Q: What does r2SCAN meta-GGA give for KCoO2 [R-3m]?
A: The wavenumber of the lowest-lying optical phonon at the Brillouin zone centre (negative if imaginary) is 146.4 1/cm.

Q: What does DFT (PBEsol) give for BaYLiTe3 [Cmcm]?
A: The wavenumber of the lowest-lying optical phonon at the Brillouin zone centre (negative if imaginary) is 34.91 1/cm.

Task: estimate the MACE-MPA-0 (machine-learned potential) result for Sc4ZrNi5 [P4/mmm].
Answer: wavenumber of the lowest-lying optical phonon at the Brillouin zone centre (negative if imaginary) 49.64 1/cm

Task: estimate the PET-OMat-S (machine-learned potential) result for Zr7Mo [I4/mmm].
Answer: wavenumber of the lowest-lying optical phonon at the Brillouin zone centre (negative if imaginary) 10.43 1/cm

Q: What does SevenNet-0 (machine-learned potential) give for BaFe2Ga5 [Immm]?
A: The wavenumber of the lowest-lying optical phonon at the Brillouin zone centre (negative if imaginary) is 14.64 1/cm.

Task: estimate the HSE06+D3(BJ) result for C2H4N2S2 [P21/c] (at 4 GPa).
Answer: wavenumber of the lowest-lying optical phonon at the Brillouin zone centre (negative if imaginary) 88.39 1/cm

Task: estimate the MACE-MPA-0 (machine-learned potential) result for Y5SbBi4 [I4/m].
Answer: wavenumber of the lowest-lying optical phonon at the Brillouin zone centre (negative if imaginary) 49.65 1/cm

Task: estimate the PET-MAD-S 1.6+D3(BJ) (machine-learned potential) result for SnZnSe2 [P3m1].
Answer: wavenumber of the lowest-lying optical phonon at the Brillouin zone centre (negative if imaginary) 17.89 1/cm

Q: What does DFT (PBEsol) give for YbCd2P2 [P-3m1]?
A: The wavenumber of the lowest-lying optical phonon at the Brillouin zone centre (negative if imaginary) is 81.17 1/cm.

Q: What does DFT (PBEsol) give for TaRhAl5 [P4/mmm]?
A: The wavenumber of the lowest-lying optical phonon at the Brillouin zone centre (negative if imaginary) is 122.3 1/cm.

Task: estimate the DFT (PBEsol) result for WMo15 [Pm-3m].
Answer: wavenumber of the lowest-lying optical phonon at the Brillouin zone centre (negative if imaginary) 125.5 1/cm

Task: estimate the HSE06 hybrid DFT result for Rh2CoBi [I4/mmm] (remark: doubtful: it relaxed to a cell whose proportions differ from the given one's by over 8%).
Answer: wavenumber of the lowest-lying optical phonon at the Brillouin zone centre (negative if imaginary) 100.1 1/cm

Q: What does DFT (PBEsol) give for Ba3Ni [Cmmm]?
A: The wavenumber of the lowest-lying optical phonon at the Brillouin zone centre (negative if imaginary) is 45.75 1/cm.

Q: What does DFT-LDA give for AuCd4 [I4/m]?
A: The wavenumber of the lowest-lying optical phonon at the Brillouin zone centre (negative if imaginary) is 81.86 1/cm.

Q: What does DFT-LDA give for FeCoIn [I4mm]?
A: The wavenumber of the lowest-lying optical phonon at the Brillouin zone centre (negative if imaginary) is 159.8 1/cm.

Task: estimate the PET-OMat-S (machine-learned potential) result for CuCoPtPd [Pmmm].
Answer: wavenumber of the lowest-lying optical phonon at the Brillouin zone centre (negative if imaginary) 106.9 1/cm

Task: estimate the r2SCAN meta-GGA result for MnCd2 [P4/mmm] (remark: not the ground state).
Answer: wavenumber of the lowest-lying optical phonon at the Brillouin zone centre (negative if imaginary) 43.57 1/cm

Q: What does DFT (PBEsol) give for TiMo8 [I4/mmm]?
A: The wavenumber of the lowest-lying optical phonon at the Brillouin zone centre (negative if imaginary) is 149.3 1/cm.

Task: estimate the DFT (PBEsol) result for CsLaS2 [R-3m].
Answer: wavenumber of the lowest-lying optical phonon at the Brillouin zone centre (negative if imaginary) 56.39 1/cm, average electronic part of the relative permittivity 4.967, static refractive index n(0) averaged over directions 2.229 and linear birefringence (e-ray index minus o-ray index) -0.190

Q: What does PET-OMat-S (machine-learned potential) give for MnFe2Pt2Pd5 [P4mm]?
A: The wavenumber of the lowest-lying optical phonon at the Brillouin zone centre (negative if imaginary) is 42.50 1/cm.

Q: What does DFT-LDA give for KBaP [F-43m]?
A: The wavenumber of the lowest-lying optical phonon at the Brillouin zone centre (negative if imaginary) is 118.1 1/cm and the linear birefringence (e-ray index minus o-ray index) is 0.000.

Task: estimate the SevenNet-l3i5 (machine-learned potential) result for Ba2Ni3PdP8 [P-4m2].
Answer: wavenumber of the lowest-lying optical phonon at the Brillouin zone centre (negative if imaginary) 32.02 1/cm

Q: What does r2SCAN meta-GGA give for Pd4NiCuSn2 [Pmmm] (+1.5% shear strain between [010] and [001])?
A: The wavenumber of the lowest-lying optical phonon at the Brillouin zone centre (negative if imaginary) is 83.61 1/cm.

Task: estimate the PET-OMat-S (machine-learned potential) result for AgCu4PtSn2 [Pmm2].
Answer: wavenumber of the lowest-lying optical phonon at the Brillouin zone centre (negative if imaginary) 69.42 1/cm